Simulation summary

Vanadium diffusion via vacancies in AlOs (#221) (Al-site substitutional–vacancy pair, vacancy also on the Al site) was studied in DFT (r2SCAN) (remark: not checked against measurements; a lower, disordered structure isn't counted; activation energies built on it missed their lab check), where its 3D migration barrier equals 4.90 eV and its highest saddle-point energy for solute jumps, relative to the most stable solute–vacancy pair equals 4.90 eV.

Within RPBE, diffusion of the substitutional S–Al-vacancy pair along the Σ3 (111)[1-10] STGB of CsCl-type RuAl (remark: not checked against measurements; a path might leave an antisite behind; a lower path may exist) is found to have a migration energy barrier in the [1-10] direction of 1.89 eV and a migration energy barrier in the [11-2] direction of 1.89 eV.

Within PBEsol on r²SCAN geometries, Sb diffusion via vacancies in HfC (#225) (C-site substitutional–vacancy pair, vacancy also on the C site) (remark: not checked against measurements; activation energies built on it missed their lab check) is found to have a 3D migration barrier of 3.84 eV and a highest saddle-point energy for solute jumps, relative to the most stable solute–vacancy pair of 3.31 eV.

diffusion of the pair of substitutional P and a vacancy on Si sites along the (131) twin boundary in C54 TiSi2 (with a the shortest axis and c the longest) was studied in DFT (PBEsol) (remark: not checked against measurements), where its migration energy barrier in the [10-1] direction equals 1.73 eV, its Em in the plane, perpendicular to [10-1] equals 1.73 eV, its migration barrier along the easiest direction, referenced to bulk equals 1.06 eV and its migration barrier in the easiest direction minus the bulk's, plus the segregation energy equals -0.24 eV.